PBEsol, from the optical spectrum run on Zr3CN2 (P-3m1), wavelength: 800, thickness: 10 finished: free-carrier plasma frequency ωp = 7.17 eV
r2SCAN+rVV10 run on ZnBr3Cl (P2_1/m) finished: average volume per atom = 28.0 Å^3/atom
r2SCAN meta-GGA run on LiNiZrN2 (P3m1), spin-unpolarized finished: average volume per atom = 10.6 Å^3/atom
DFT (PBEsol) run on LiAcSb2Se (P4/nmm) finished: magnetic moment = 0.00 μB/atom
r2SCAN meta-GGA run on Sr3Sc2O5I2 (Cmcm) finished: average volume per atom = 20.3 Å^3/atom
PBEsol with the coupling to phonons run on L12 MgPt3 finished: Sommerfeld constant γ = 12.71 mJ/(mol K²)
r2SCAN+rVV10 with independent particles and HSE06's gap, where absorption reaches 1 per μm run on Rb2ZrTe2Se (Cmc2_1), gap: HSE06, wavelength: 589, thickness: 500 finished: photon energy at which the absorption coefficient reaches 1 μm⁻¹ = 1.87 eV
DD-r2SCANH with spin-orbit coupling run on KAgF4 (I4/mcm) finished: theoretical electronic band gap = 6.81 eV